Relaxed structures from a DFT study of Al on Ti's site next to Ga on Ti's site in TiO2 (P42/mnm)

They can include metastable forms, forms that only their symmetry keeps from distorting, and reference structures, such as a clean host or a free molecule. Many lattices were held, and may come from another functional. Learned potentials proposed many of the starting structures, and made any amorphous part.

A supercell with the defect (1 Al, 1 Ga, 96 O and 46 Ti atoms, charge -1, net moment 1 μB), relaxed in HSE06:
144
Lattice="0 9.1924 8.8595 9.1924 0 -8.8595 0 9.1924 -8.8595" pbc="T T T"
O 7.783 7.797 -14.779
O 8.3 5.489 -13.284
O 5.488 8.302 -13.291
O 8.3 10.086 -13.278
Ti 7.015 11.4 -13.32
Ti 9.181 4.615 -11.813
O 7.79 7.791 -11.802
Ti 9.188 9.124 -11.77
Ti 4.602 9.232 -11.81
O 6 10.591 -11.809
O 7.794 12.386 -11.813
Ti 9.147 13.774 -11.814
O 8.294 5.488 -10.335
Ti 6.89 6.907 -10.342
O 5.489 8.298 -10.339
O 3.696 10.08 -10.336
O 8.3 10.086 -10.331
Ti 6.87 11.477 -10.323
O 5.5 12.888 -10.332
O 8.305 14.691 -10.334
O 7.791 3.19 -8.85
O 5.994 6.011 -8.856
O 3.197 7.788 -8.867
O 7.785 7.788 -8.856
Ti 4.55 9.137 -8.862
O 6.006 10.599 -8.859
O 3.177 12.364 -8.863
O 7.79 12.384 -8.859
Ti 4.652 13.857 -8.845
O 8.303 0.891 -7.459
Ti 6.762 2.447 -7.382
O 5.468 3.726 -7.382
O 3.693 5.498 -7.381
O 8.292 5.491 -7.381
Ti 6.898 6.896 -7.398
Ti 2.18 6.983 -7.38
O 0.893 8.296 -7.443
O 5.487 8.299 -7.379
O 3.7 10.079 -7.383
O 8.294 10.09 -7.379
Ti 2.259 11.432 -7.418
Ti 6.889 11.472 -7.388
O 5.49 12.893 -7.383
O 8.304 14.684 -7.386
Ti 6.953 16.113 -7.373
O 6.015 1.395 -5.924
O 3.184 3.199 -5.905
O 7.795 3.177 -5.923
Ti 4.517 4.672 -5.887
O 1.393 6.013 -5.9
O 5.993 6.007 -5.903
O 3.179 7.798 -5.901
O 7.788 7.791 -5.906
Ga 0.049 9.135 -5.891
Ti 4.604 9.196 -5.907
Ti 9.155 9.172 -5.884
O 1.391 10.597 -5.915
O 5.999 10.595 -5.904
O 3.191 12.38 -5.901
O 7.792 12.386 -5.902
Ti 4.527 13.733 -5.923
Ti 9.19 13.772 -5.904
O 6.014 15.2 -5.906
Ti 6.849 16.063 -4.467
O 3.708 0.902 -4.432
O 0.896 3.706 -4.428
O 5.48 3.713 -4.43
O 3.703 5.489 -4.415
O 8.293 5.488 -4.432
Ti 2.267 6.945 -4.434
Ti 6.863 6.874 -4.418
O 0.919 8.274 -4.387
O 5.487 8.298 -4.429
O 3.701 10.083 -4.426
O 8.301 10.082 -4.425
Ti 2.246 11.462 -4.438
Ti 6.89 11.509 -4.414
O 0.889 12.894 -4.432
O 5.498 12.884 -4.43
O 3.703 14.685 -4.448
Ti 2.392 16.035 -4.414
Ti 4.671 4.526 -2.998
O 7.791 7.79 -2.953
Ti 4.583 9.203 -2.955
O 1.407 10.6 -2.951
O 3.19 12.381 -2.957
O 1.407 15.193 -2.962
O 6.002 15.193 -2.959
O 3.192 16.979 -2.961
O 3.19 3.189 -2.939
O 1.409 5.989 -2.937
O 6.008 6.007 -2.943
O 3.205 7.783 -2.938
O 6.012 10.587 -2.948
O 7.799 12.373 -2.95
Ti 4.665 13.716 -2.9
Ti 2.31 2.338 -1.452
O 0.888 3.7 -1.471
O 3.704 5.491 -1.454
Ti 2.361 6.815 -1.482
Ti 6.946 6.962 -1.473
O 0.889 8.305 -1.466
O 5.499 8.307 -1.469
O 3.704 10.09 -1.475
Ti 7.009 11.365 -1.458
Ti 2.31 11.509 -1.499
O 0.891 12.893 -1.479
O 5.479 12.907 -1.471
O 3.701 14.683 -1.489
Ti 2.219 16.114 -1.497
O 0.9 17.485 -1.467
O 8.32 10.067 -1.446
O 1.363 1.382 0.02
Ti 0 4.594 0.004
O 1.402 6.001 0.007
O 6.013 6.007 -0.005
O 3.194 7.791 0.008
O 7.813 7.832 0.012
Ti 0.018 9.221 -0.005
Ti 4.605 9.188 0.002
O 1.402 10.597 0.005
O 6.005 10.594 0.01
O 3.184 12.392 0.002
Ti 0.004 13.775 -0.002
Ti 4.515 13.862 -0.025
O 1.403 15.187 -0.01
Al 0.052 18.342 -0.045
O 0.89 3.708 1.476
O 3.709 5.485 1.476
Ti 2.272 6.942 1.468
O 0.896 8.299 1.479
O 5.486 8.303 1.474
O 3.703 10.095 1.478
Ti 2.304 11.479 1.481
O 0.892 12.896 1.479
Ti 0.043 4.63 2.949
O 1.401 5.998 2.947
O 3.195 7.794 2.948
Ti 4.609 9.19 2.951
O 1.406 10.601 2.956
O 0.888 8.305 4.428
Ti 2.288 11.488 4.424
Ti 0.069 9.192 5.88
O 1.401 10.592 5.9
